Computed values

r²SCAN predicts that C on N's site with added H near the interface of SiO2 on the polar faces of GaN (at a depth of 3.9 Å in GaN, measured from interface 1 between its Ga face (0001) and SiO2) (remark: one site in one model; not checked against measurements) has a binding energy of H relative to an interstitial H 4.8 Å into the GaN, E_F at the VBM of GaN (positive = bound) of 0.81 eV, an E_b (positive = bound) vs. H_i at 4.8 Å depth in GaN, E_F = (E_V + E_C)/2 of GaN of 1.30 eV and a ΔE_b (positive if bound) with respect to H_i 4.8 Å deep in the GaN, E_F = E_CBM(GaN) of 1.02 eV.